Q: What does PBEsol on HSE06 geometries give for a calcium–indium defect pair (Ca_Ga–In_Ga) in alpha-GaN (charge +1, spin 1, about Cs symmetry, nucleus: Ga with 4 N at 1.92 to 1.96 Å, 1.96 Å from the atom with the most spin, mean of 2 alike)?
A: The ⁶⁹Ga quadrupolar coupling constant C_Q is 13.2 MHz and the atomic spin population (Voronoi partitioning) is -0.001 electrons.